First-principles data

With HSE06 + spin-orbit coupling, we obtain for p-type transport in O11Ti4Y2 (C2/c) (remark: The holes are so heavy that they may hop rather than move in bands, which the calculation assumes) a S at carrier concentration 1e+18 cm⁻³ and T = 900 K of 850 μV K⁻¹, a S at carrier concentration 1e+19 cm⁻³ and T = 900 K of 652 μV K⁻¹, a S at carrier concentration 1e+20 cm⁻³ and T = 900 K of 454 μV K⁻¹ and a S at carrier concentration 1e+21 cm⁻³ and T = 900 K of 258 μV K⁻¹.
With r2SCAN + spin-orbit coupling, we obtain for mobile electrons in O6PdSr2Ti (I4/m) (remark: The undoped crystal's own electrons and holes change the coefficient by 10 μV/K or more up to 10¹⁸ per cm³ at 900 K, and the second set's often at heavier doping and lower temperature too. Those values hang on the gap, and on giving electrons and holes the same relaxation time. r2SCAN usually makes a gap too narrow. HSE06 gives these bands a gap of 2.27 eV) a S at carrier concentration 1e+18 cm⁻³ and T = 900 K of -556 μV K⁻¹, a S at carrier concentration 1e+19 cm⁻³ and T = 900 K of -501 μV K⁻¹, a S at carrier concentration 1e+20 cm⁻³ and T = 900 K of -310 μV K⁻¹ and a S at carrier concentration 1e+21 cm⁻³ and T = 900 K of -128 μV K⁻¹.